Q: What does r2SCAN give for GaMg in Pmma?
A: The reflectivity at 450 nm is 69 %, the reflectivity at 550 nm is 84 %, the reflectivity at 633 nm is 84 % and the reflectivity at 650 nm is 86 %.

Task: estimate the r2SCAN result for Ti4MnPd in P4/mmm.
Answer: reflectivity at 450 nm 50 %, reflectivity at 550 nm 55 %, reflectivity at 633 nm 57 % and reflectivity at 650 nm 58 %

Task: estimate the r2SCAN+rVV10 result for 3R-NbSe2.
Answer: reflectivity at 450 nm 39 %, reflectivity at 550 nm 35 %, reflectivity at 633 nm 32 % and reflectivity at 650 nm 32 %

Task: estimate the r2SCAN result for Hf2CBi in P63/mmc.
Answer: reflectivity at 450 nm 49 %, reflectivity at 550 nm 52 %, reflectivity at 633 nm 55 % and reflectivity at 650 nm 56 %

Q: What does r2SCAN give for AlCu3Ca2Si4 in P-4m2?
A: The reflectivity at 450 nm is 46 %, the reflectivity at 550 nm is 47 %, the reflectivity at 633 nm is 44 % and the reflectivity at 650 nm is 43 %.

Task: estimate the r2SCAN result for Ag2GeAsSe4 in P1.
Answer: reflectivity at 450 nm 44 %, reflectivity at 550 nm 44 %, reflectivity at 633 nm 42 % and reflectivity at 650 nm 41 %

Q: What does r2SCAN give for Sn4IrRh3Ca2 in P-4m2?
A: The reflectivity at 450 nm is 46 %, the reflectivity at 550 nm is 54 %, the reflectivity at 633 nm is 62 % and the reflectivity at 650 nm is 64 %.

Task: estimate the r2SCAN result for Zn5PtPd2 in I4/mmm.
Answer: reflectivity at 450 nm 47 %, reflectivity at 550 nm 68 %, reflectivity at 633 nm 77 % and reflectivity at 650 nm 79 %

Task: estimate the r2SCAN result for RhPd3Pt2 in P4/mmm.
Answer: reflectivity at 450 nm 70 %, reflectivity at 550 nm 74 %, reflectivity at 633 nm 77 % and reflectivity at 650 nm 77 %

Q: What does r2SCAN give for Ga4Sc2Ca in Immm?
A: The reflectivity at 450 nm is 42 %, the reflectivity at 550 nm is 43 %, the reflectivity at 633 nm is 51 % and the reflectivity at 650 nm is 52 %.

Q: What does r2SCAN give for GaZn2PdMg in Cmcm?
A: The reflectivity at 450 nm is 66 %, the reflectivity at 550 nm is 68 %, the reflectivity at 633 nm is 63 % and the reflectivity at 650 nm is 63 %.

Task: estimate the r2SCAN result for Y2TaIr3 in P63/mmc.
Answer: reflectivity at 450 nm 51 %, reflectivity at 550 nm 52 %, reflectivity at 633 nm 54 % and reflectivity at 650 nm 53 %